Computed values

- bare W(110), reaction [C4H10O3P]H* + HfCp(NMe2)3 → [C4H10O3P]Hf(C5H5)(NMe2)2* + HNMe2 (HfCp(NMe2)3 = (cyclopentadienyl)tris(dimethylamido)hafnium) at a full inhibitor layer of butylphosphonic acid (bound by BuPO3H2 → PC4H10O3* + ½ H2; 5.4 per nm²), 1.48 nm² cell: rev-vdW-DF2//r²SCAN+rVV10 (remark: not checked against measurements; from a constrained structure, not a true saddle) ETS − E(separated reactants) 5.85 eV, activation barrier from the adsorbed state 6.46 eV
- a-SiO2 with a surface OH coverage of 4.1 per nm², reaction O-H* + Hf(OiPr)4 → O-Hf(OiPr)3* + iPrOH (Hf(OiPr)4 = tetraisopropoxohafnium) at a full inhibitor layer of bis(dimethylamino)dimethylsilane (bound by SiMe2(NMe2)2 + H* → SiC4H12N* + C2H7N; 2.1 per nm²), less one molecule per cell,, 1.45 nm² cell: ωB97M-V//r²SCAN+rVV10 (remark: not checked against measurements; an unconfirmed saddle; one patch of a glass that a learned potential made; the reference layer relaxed to a lower form; the slab has a lower form) ETS − E(separated reactants) -1.14 eV, ΔETS = ETS(with inhibitor) − ETS(without inhibitor), best site on each surface 0.12 eV
- bare Ru(0001), reaction [C5H14NSi]* + Ru(dmpd)2 → dmpd* + [C5H14NSi]Ru(dmpd)* (Ru(dmpd)2 = bis(2,4-dimethylpentadienyl)ruthenium) at a full inhibitor layer of (dimethylamino)trimethylsilane (bound by SiMe3(NMe2) → SiC5H14N* + ½ H2; 1.9 per nm²), 1.57 nm² cell: r²SCAN+rVV10 (remark: not checked against measurements; from a constrained structure, not a true saddle) ETS − E(separated reactants) 3.23 eV, activation barrier from the adsorbed state 3.56 eV
- bare NiAl(110), reaction Hf(NMe2)4 → C8H23HfN4* + H* (by C-H scission; Hf(NMe2)4 = tetrakis(dimethylamido)hafnium) at a full inhibitor layer of aniline (bound by aniline → C6H6N* + ½ H2; 4.3 per nm²), 0.92 nm² cell: optB88-vdW//r²SCAN+rVV10 (remark: not checked against measurements; a higher saddle may lie on the way; an unconfirmed saddle; the inhibitors move aside, over an unknown barrier) ETS − E(separated reactants) 2.15 eV, activation barrier from the adsorbed state 3.16 eV, ΔETS = ETS(with inhibitor) − ETS(without inhibitor), best site on each surface 3.38 eV
- OSG (SiCOH) with one methyl group per Si atom (modeled as Si22C22O33H66), reaction Si-O + HF → Si-F + H-O of one molecule with one Si-O bond, at one 1.63 Å bond picked as typical, with the attacked Si bonded to 3 O and 1 C, and the leaving O to 2 Si at an angle of 133° to the bond: r²SCAN on r²SCAN+rVV10 geometries (remark: barely checked against measurements; the glass is a bond-switching model; probably about 0.2 eV too low, to judge by coupled cluster on molecules) TS energy (relative to the isolated molecule and bare glass) 1.02 eV, E_act with respect to the molecule's most favorable state next to the bond 1.17 eV
- a-Al2O3 with a surface OH coverage of 7.2 per nm², reaction O-H* + Hf(NMe2)4 → O-Hf(NMe2)3* + HNMe2 (Hf(NMe2)4 = tetrakis(dimethylamido)hafnium) at a full inhibitor layer of (dimethylamino)trimethylsilane (bound by SiMe3(NMe2) + H* → SiC3H9* + C2H7N; 2.7 per nm²), 1.11 nm² cell: HSE06-D3(BJ)//r²SCAN+rVV10 (remark: not checked against measurements; one patch of a glass that a learned potential made; the slab has a lower form) ETS − E(separated reactants) 1.27 eV, activation barrier from the adsorbed state 2.13 eV, energy change of reaction from isolated reactants to adsorbed products 0.77 eV, reaction energy from the separated reactants to the separated products 0.76 eV
- amorphous Si3N4 with 4.3 NH2 and 4.3 NH per nm², reaction Ru(tmm)(CO)3 → Ru(tmm)(CO)2* + CO (Ru(tmm)(CO)3 = tricarbonyl(trimethylenemethane)ruthenium) at a full inhibitor layer of benzenethiol (bound by PhSH + NH2* → C6H5S* + NH3; 3.4 per nm²), less one molecule per cell,, 1.16 nm² cell: rev-vdW-DF2//r²SCAN+rVV10 (remark: not checked against measurements; an unconfirmed saddle; its edge-sharing tetrahedra may be unusually reactive; one patch of a glass that a learned potential made; the slab has a lower form) ETS − E(separated reactants) 1.70 eV, activation barrier from the adsorbed state 2.16 eV, ΔETS = ETS(with inhibitor) − ETS(without inhibitor), best site on each surface 0.72 eV
- clean Cu(111) surface, reaction [C5H7O2]* + Hf(MeCp)2Me(OMe) → Me* + [C5H7O2]Hf(MeCp)2(OMe)* (Hf(MeCp)2Me(OMe) = methoxo(methyl)bis(methylcyclopentadienyl)hafnium) at a full inhibitor layer of acetylacetone (enol) (bound by Hacac → C5H7O2* + ½ H2; 2.7 per nm²), 1.48 nm² cell: optB88-vdW//r²SCAN+rVV10 (remark: not checked against measurements; from a constrained structure, not a true saddle; the true top may be higher) ETS − E(separated reactants) 0.19 eV, activation barrier from the adsorbed state 1.02 eV